tetragonal intermetallic TaCuGa (I4/mmm) by r²SCAN => field gradient Vzz (Ta) -2.49 ×10²¹ V/m², field gradient's asymmetry (Ta) 0.00, quadrupole coupling size (Ta) 191 MHz, highest NQR line (Ta) 40.9 MHz, field gradient Vzz (Cu) 1.49 ×10²¹ V/m², field gradient's asymmetry (Cu) 0.70
Ba5Sb5As2 (C2/m) by r2SCAN+rVV10 => field gradient Vzz (As) -28.1 ×10²¹ V/m², field gradient's asymmetry (As) 0.05, quadrupole coupling size (As) 212 MHz, highest NQR line (As) 106 MHz
rhombohedral Na4La3NpTe8 (sodium lanthanum neptunium telluride) (R-3m) by r2SCAN+rVV10 => field gradient Vzz (La) 1.57 ×10²¹ V/m², field gradient's asymmetry (La) 0.22, quadrupole coupling size (La) 7.80 MHz, highest NQR line (La) 1.66 MHz
monoclinic NaCaBeF5 (sodium calcium beryllium fluoride) (C2/c) by r²SCAN => field gradient Vzz (Na) -1.89 ×10²¹ V/m², field gradient's asymmetry (Na) 0.93, quadrupole coupling size (Na) 4.75 MHz, highest NQR line (Na) 2.70 MHz, field gradient Vzz (Ca) -3.91 ×10²¹ V/m², field gradient's asymmetry (Ca) 0.31
rhombohedral Sr4CoRe2O12 (strontium cobalt rhenium oxide) (R-3m) by r2SCAN+U => field gradient Vzz (Co) 10.6 ×10²¹ V/m², field gradient's asymmetry (Co) 0.03, quadrupole coupling size (Co) 107 MHz, highest NQR line (Co) 23.0 MHz, field gradient Vzz (Re) 3.86 ×10²¹ V/m², field gradient's asymmetry (Re) 0.01
monoclinic Pd8SiP2 (C2/m) by r²SCAN => field gradient Vzz (Si) 2.55 ×10²¹ V/m², field gradient's asymmetry (Si) 0.15, field gradient Vzz (P) 2.23 ×10²¹ V/m², field gradient's asymmetry (P) 0.39
monoclinic CrCaSi2O6 (C2/c) by r2SCAN+U => field gradient Vzz (Ca) -5.20 ×10²¹ V/m², field gradient's asymmetry (Ca) 0.58, quadrupole coupling size (Ca) 5.13 MHz, highest NQR line (Ca) 1.06 MHz, field gradient Vzz (Cr) 9.73 ×10²¹ V/m², field gradient's asymmetry (Cr) 0.06
Fr2CrAs2 (Ibam) by r2SCAN+rVV10 => field gradient Vzz (As) 9.53 ×10²¹ V/m², field gradient's asymmetry (As) 0.39, quadrupole coupling size (As) 71.6 MHz, highest NQR line (As) 36.7 MHz
monoclinic ZnNa2Ge2S6 (Cc) by r²SCAN => field gradient Vzz (Zn) -0.88 ×10²¹ V/m², field gradient's asymmetry (Zn) 0.75, quadrupole coupling size (Zn) 2.59 MHz, highest NQR line (Zn) 0.714 MHz
In4Ge (C2/m) by r²SCAN => field gradient Vzz (Ge) -4.65 ×10²¹ V/m², field gradient's asymmetry (Ge) 0.11, quadrupole coupling size (Ge) 22.0 MHz, highest NQR line (Ge) 3.67 MHz
triclinic MgNi2O4 (magnesium nickel oxide) (P-1) by r2SCAN+U => field gradient Vzz (Mg) 0.75 ×10²¹ V/m², field gradient's asymmetry (Mg) 0.54, quadrupole coupling size (Mg) 3.62 MHz, highest NQR line (Mg) 1.03 MHz
orthorhombic intermetallic LaMgPd2 (Pmmn) by r²SCAN => field gradient Vzz (La) -6.99 ×10²¹ V/m², field gradient's asymmetry (La) 0.37, quadrupole coupling size (La) 34.8 MHz, highest NQR line (La) 7.35 MHz, field gradient Vzz (Mg) 1.78 ×10²¹ V/m², field gradient's asymmetry (Mg) 0.43